DFT results

1. AlFe₂Si (1 1 0) (P4/mmm), 3.9 Å film: MGGAC density of states within about 0.2 eV of the Fermi level 0.546 states/eV per atom, largest spin moment on one atom 2.656 μB
2. Ag₂ZnMg₃F₁₀ (Cm): DFT (LDA) volume 12 Å³ per atom
3. AuPdSb₂ (101̄0) (P3̄m1), 11.1 Å film: WC (remark: doubtful: it includes the strain energy of another functional's geometry) surface energy 0.7 J/m²
4. hexagonal FeBaO₃: r²SCAN+rVV10 density of states within about 0.4 eV of the Fermi level 0.232 states/eV per atom, spin polarisation near the Fermi level -90.76 %, largest spin moment on one atom 3.768 μB